First-principles data

With HSE06+D3, we obtain for Tl4As2S5 in Cm an energy of formation of -0.28 eV per atom.
Calculations on MoCrF6 in R-3 with r2SCAN+U yield an energy of formation of -2.92 eV per atom.
With r²SCAN, we obtain for Al4Tb in Imma an energy of formation of -0.38 eV per atom.
With r²SCAN, we obtain for ordered Ga0.5Al0.5N in Pna2_1 an energy of formation of -1.14 eV per atom.
With r²SCAN, we obtain for ZnNa2O2 in P2_1/c an energy of formation of -1.54 eV per atom. As measured, ZnNa2O2 (phase not stated) has a formation enthalpy of -188 kcal/mol (298 K).
Calculations on AlZnPS in Pmm2 with r2SCAN+rVV10 yield an energy of formation of -0.82 eV per atom.
With r2SCAN+rVV10, we obtain for Pd3Ca2 in R-3m an energy of formation of -0.49 eV per atom.
With r2SCAN+rVV10, we obtain for ordered CdTe0.25Se0.75 in I-42m an energy of formation of -0.67 eV per atom.
With r²SCAN, we obtain for Cu3Cr4Se8 in Imm2 an energy of formation of -0.65 eV per atom.
Calculations on Ti3Pd4 in I4/mmm with r²SCAN yield an energy of formation of -0.58 eV per atom.
With HSEsol, we obtain for chalcopyrite SnBeAs2 an energy of formation of -0.26 eV per atom.
With r²SCAN, we obtain for Fe3ZrGe2 in P6_3/mmc an energy of formation of -0.31 eV per atom.
Calculations on Al2CoMn in P4/mmm with r²SCAN yield an energy of formation of -0.41 eV per atom.
Calculations on In3Sc2 in P4/m with GGA-PBEsol yield an energy of formation of -0.45 eV per atom.
Calculations on AuCo3Sb12 in R-3 with DFT-LDA yield an energy of formation of -0.16 eV per atom.
With HSE06+D3, we obtain for Cr2BiAgO8 in I-4 an energy of formation of -1.24 eV per atom.
With HSE, we obtain for Ca2OSe in Pmmn an energy of formation of -2.56 eV per atom.
With r²SCAN, we obtain for Zr4CN in Imma an energy of formation of -1.03 eV per atom.
With HSE06+D3, we obtain for ZnS in P6_222 an energy of formation of -0.81 eV per atom. In experiments on ZnS (zinc blende, F-43m), the formation enthalpy is -49.2 kcal/mol (298 K).
Calculations on zinc-blende BeTe with r²SCAN yield an energy of formation of -0.47 eV per atom.
Calculations on AlGaAsP in R3m with HSE06+D3 yield an energy of formation of -0.52 eV per atom.
Calculations on GaZn3Y in I4mm with r²SCAN yield an energy of formation of -0.47 eV per atom.
With r²SCAN, we obtain for Mg2In2S5 in P-3m1 an energy of formation of -1.15 eV per atom.
With r²SCAN, we obtain for SnK4O4 in P-1 an energy of formation of -1.68 eV per atom.